DFT results

1. reaction Ir(EtCp)(chd)* → Ir(chd)* + (EtCp)* on Ir(111) precovered with 3.7 NH per nm², 1.61 nm² cell, chd: 1,3-cyclohexadiene: harmonic transition-state theory on rev-vdW-DF2 (remark: this method missed its lab check on clean surfaces' barriers; the layer has a lower arrangement that the search missed; the search may have missed a lower arrangement of the layer; any barrier to entering the layer is left out; DFT didn't follow the whole path; the saddle is mainly another motion than the bond's breaking; may be too fast, as any rise to the separated fragments isn't counted) base-10 logarithm of the reaction probability per incident gas molecule at 300 °C, if not blocked by the layer -6.8
2. the reaction CH3CH2OH* → CH3CH2O* + H* on Ru(0001) precovered with 1.3 hfac per nm², 1.59 nm² cell, hfac: hexafluoroacetylacetonate: harmonic transition-state theory on r²SCAN+rVV10//rev-vdW-DF2 (remark: the same calculation in rev-vdW-DF2 missed its lab check on clean surfaces' barriers; the barrier may be too high, as the path starts above the reactants' lowest state; any barrier to entering the layer is left out) base-10 logarithm of the reaction probability per incident gas molecule at 300 °C, if not blocked by the layer -0.2
3. elementary step MoF$_6$* → MoF$_5$* + F* on Si-terminated MoSi$_2$(112) (tetragonal phase) at an initial F* coverage of 14.5 nm⁻², supercell area of 1.24 nm²: harmonic transition-state theory on optB88-vdW//rev-vdW-DF2 (remark: the same calculation in rev-vdW-DF2 missed its lab check on clean surfaces' barriers; the layer has a lower arrangement that the search missed; the surface itself rearranges; counts from the reactant's rearranged layer; the top may be too high, as its layer is in a higher form than the reactant's; may include a further rebuilding of the surface; any barrier to entering the layer is left out; no saddle was found on the path) base-10 logarithm of the reaction probability per incident gas molecule at 300 °C, if not blocked by the layer 0.0
4. the reaction HCOOH* → HCO* + OH* on Mo(110) precovered with 2.7 CH2CHCH2 per nm², 1.12 nm² cell: harmonic transition-state theory on rev-vdW-DF2 (remark: this method missed its lab check on clean surfaces' barriers; any barrier to entering the layer is left out) base-10 logarithm of the reaction probability per incident gas molecule at 300 °C, if not blocked by the layer 0.0
5. splitting of surface-bound SiH$_3$N(CH$_3$)$_2$ into adsorbed SiH$_2$N(CH$_3$)$_2$ and one hydrogen adatom on the silicon-terminated (112) face of tetragonal WSi$_2$ precovered with 18.5 tungsten atoms per square nanometer, supercell area of 1.24 nm²: harmonic transition-state theory on RPBE//rev-vdW-DF2 (remark: the saddle has no imaginary mode on a rigid slab; the layer is metastable; may be too fast, as any rise to the separated fragments isn't counted) base-10 logarithm of the reactive sticking coefficient at 300 °C 0.0
6. ScI$_3$* dissociation to ScI$_2$* and I* on the Al/Sc-terminated Al$_3$Sc(111) surface with 10.3 preadsorbed Sc atoms per nm², supercell area of 1.16 nm²: harmonic transition-state theory on r²SCAN+rVV10//rev-vdW-DF2 (remark: the same calculation in rev-vdW-DF2 missed its lab check on clean surfaces' barriers; the saddle has no imaginary mode on a rigid slab; may be too fast, as any rise to the separated fragments isn't counted) base-10 logarithm of the reactive sticking coefficient at 300 °C 0.0
7. the reaction Si2Cl6* → 2 SiCl3* on Si-terminated TaSi2(10-12) precovered with 5.2 I per nm², 1.53 nm² cell: harmonic transition-state theory on RPBE//rev-vdW-DF2 (remark: only an estimate, as no saddle converged; may be too fast, as any rise to the separated fragments isn't counted) base-10 logarithm of the reaction probability per incident gas molecule at 300 °C, if not blocked by the layer -24.9
8. elementary step NH$_3$(ad) → NH$_2$(ad) + H(ad) on acac-modified Rh(211) (ligand density 1.7 nm⁻²), 1.78 nm² cell, acac: acetylacetonate: harmonic transition-state theory on optB88-vdW//rev-vdW-DF2 (remark: the same calculation in rev-vdW-DF2 missed its lab check on clean surfaces' barriers; any barrier to entering the layer is left out) base-10 logarithm of the reaction probability per incident gas molecule at 300 °C, if not blocked by the layer -0.6
9. dissociation of adsorbed AlCl3 into adsorbed AlCl2 and adsorbed Cl on the Al-terminated (100) surface of RuAl precovered with 5.6 Cl per nm², in-plane cell area 1.07 nm²: harmonic transition-state theory on RPBE//rev-vdW-DF2 (remark: the saddle has no imaginary mode on a rigid slab; the search may have missed a lower arrangement of the layer; any barrier to entering the layer is left out; may be too fast, as any rise to the separated fragments isn't counted) base-10 logarithm of the reaction probability per incident gas molecule at 300 °C, if not blocked by the layer -6.3
10. the reaction SiHCl3* → SiHCl2* + Cl* on Ni/Si-terminated NiSi(111) precovered with 1.9 dmap per nm², 1.54 nm² cell, dmap: 1-dimethylamino-2-propoxide: harmonic transition-state theory on r²SCAN+rVV10//rev-vdW-DF2 (remark: the same calculation in rev-vdW-DF2 missed its lab check on clean surfaces' barriers; the layer has a lower arrangement that the search missed; any barrier to entering the layer is left out; the saddle is mainly another motion than the bond's breaking) base-10 logarithm of the reaction probability per incident gas molecule at 300 °C, if not blocked by the layer -5.1
11. hydrogen transfer to the surface (SiHCl$_3$* → SiCl$_3$* + H*) on Si-terminated C54-TiSi$_2$(111) with an initial Br adatom density of 8.8 nm⁻², supercell area of 1.36 nm²: harmonic transition-state theory on RPBE//rev-vdW-DF2 (remark: the layer has a lower arrangement that the search missed; the surface itself rearranges; the search may have missed a lower arrangement of the layer; may include a further rebuilding of the surface; the layer is metastable; may be too fast, as any rise to the separated fragments isn't counted) base-10 logarithm of the reaction probability per incident gas molecule at 300 °C, if not blocked by the layer -23.8
12. reaction AlH(CH3)2* → Al(CH3)2* + H* on Al-terminated θ-CuAl2(001) precovered with 2.2 hfac per nm², 1.83 nm² cell, hfac: hexafluoroacetylacetonate: harmonic transition-state theory on rev-vdW-DF2 (remark: this method missed its lab check on clean surfaces' barriers; the layer has a lower arrangement that the search missed; counts from the reactant's rearranged layer; the search may have missed a lower arrangement of the layer) base-10 logarithm of the reaction probability per incident gas molecule at 300 °C, if not blocked by the layer 0.0